Simulation summary

Crystal, System, Theory, Remark, Base-10 logarithm of the desorption rate constant in s⁻¹ at 200 °C, Base-10 logarithm of the desorption rate constant in s⁻¹ at 300 °C, Base-10 logarithm of the desorption rate constant in s⁻¹ at 400 °C
CH3CHCH2 adsorbed on Si/Ti-terminated C54-TiSi2(131) (axes a < b < c), -, detailed balance with unit sticking on optB88-vdW//rev-vdW-DF2, the same calculation in rev-vdW-DF2 missed its lab check on binding energies, 5.1, 7.4, 8.9
AlBr2(CH3CH(CH2)CH3) adsorbed on Al-terminated D0₂₃-ZrAl3(110), -, detailed balance with unit sticking on rev-vdW-DF2, this method missed its lab check on binding energies, -4.7, -0.8, 2.0
AlH2(dmap) adsorbed on Al/Cu-terminated θ-CuAl2(101), dmap: 1-dimethylamino-2-propoxide, detailed balance with unit sticking on r2SCAN+rVV10//rev-vdW-DF2, the same calculation in rev-vdW-DF2 missed its lab check on binding energies; a bond is so stretched that an adsorbate may be little more than its pieces, -5.1, -1.1, 1.7
Al(EtCp) adsorbed on Al/Ru-terminated RuAl(110), -, detailed balance with unit sticking on RPBE//rev-vdW-DF2, the same calculation in rev-vdW-DF2 missed its lab check on binding energies, -3.6, 0.1, 2.7
HN(CH3)2 adsorbed on Al/Cu-terminated η2-CuAl(001) (axes b < c < a), -, detailed balance with unit sticking on r2SCAN+rVV10//rev-vdW-DF2, the same calculation in rev-vdW-DF2 missed its lab check on binding energies, 1.8, 4.4, 6.2
Hhfac adsorbed on Ir(100), Hhfac: hexafluoroacetylacetone (enol), detailed balance with unit sticking on rev-vdW-DF2, this method missed its lab check on binding energies, -6.0, -1.5, 1.6
CH3N(CH3)CH2CHNCH3 adsorbed on Al-terminated Ni2Al3(10-11), -, detailed balance with unit sticking on rev-vdW-DF2, this method missed its lab check on binding energies, -11.8, -6.3, -2.4